Computed values

Task: estimate the transition-state theory on rev-vdW-DF2//r2SCAN+rVV10 result for the etch step (*O)SiF3 + H2O(g) → *OH + SiF3(OH)(g) (H2O breaking the last Si-O back bond; once the site has reacted with 1 HF) on amorphous SiO2 with 4.1 F per nm² (at the Si that starts bonded to F at 1.56, F at 1.57, F at 1.57 and O at 1.61 Å, whose 1.61 Å bond breaks, 1.45 nm² cell) (remark: r2SCAN+rVV10 missed its lab check on barriers; one patch of a glass that a learned potential made; one site of one small amorphous model; the surface is metastable, as it has a lower form).
Answer: log10 of the rate of crossing the barrier in s⁻¹ (from the gas at 1 Torr, per free site, 25 °C) -7.5, log10 of the rate of crossing the barrier in s⁻¹ (from the gas at 1 Torr, per free site, 250 °C) -3.4, log10 of the rate of crossing the barrier in s⁻¹ (from the gas at 1 Torr, per free site, 600 °C) -1.1, log10 of the rate constant of crossing the barrier in s⁻¹ (from the adsorbed state, 25 °C) -0.8 and log10 of the rate constant of crossing the barrier in s⁻¹ (from the adsorbed state, 250 °C) 4.7

Task: estimate the transition-state theory on RPBE//r2SCAN+rVV10 result for the reaction SiH2Cl2(g) → SiHCl2* + H* (dissociative adsorption) at the two atoms of the upper terrace's last dimer (bare Si and bare Si) on otherwise H-passivated Si(001)-2×1 surface with rebonded SB steps (4.73 nm² cell) (remark: r2SCAN+rVV10 missed its lab check on barriers).
Answer: log10 of the rate of crossing the barrier in s⁻¹ (from the gas at 1 Torr, per free site, 400 °C) -1.8, log10 of the rate of crossing the barrier in s⁻¹ (from the gas at 1 Torr, per free site, 600 °C) -1.1, log10 of the rate of crossing the barrier in s⁻¹ (from the gas at 1 Torr, per free site, 800 °C) -0.6 and log10 of the rate of crossing the barrier in s⁻¹ (from the gas at 1 Torr, per free site, 1000 °C) -0.2

Task: estimate the transition-state theory on HSE06-D3(BJ)//r2SCAN+rVV10 with a CCSD(T) cluster correction result for the etch step (*Ge)(*Si)SiCl2 + HCl(g) → (*Ge)SiCl3 + *SiH (HCl breaking the Si-Si back bond; once the site has reacted with 1 Cl2) on Si0.5Ge0.5(100)-(2×1) surface, each dimer atom capped by one Cl (1.22 nm² cell) (remark: r2SCAN+rVV10 missed its lab check on barriers; includes the strain of a crowded layer; one random arrangement of the alloy).
Answer: log10 of the rate of crossing the barrier in s⁻¹ (from the gas at 1 Torr, per free site, 25 °C) -27.1, log10 of the rate of crossing the barrier in s⁻¹ (from the gas at 1 Torr, per free site, 250 °C) -14.4, log10 of the rate of crossing the barrier in s⁻¹ (from the gas at 1 Torr, per free site, 600 °C) -7.6, log10 of the rate constant of crossing the barrier in s⁻¹ (from the adsorbed state, 25 °C) -20.6 and log10 of the rate constant of crossing the barrier in s⁻¹ (from the adsorbed state, 250 °C) -7.0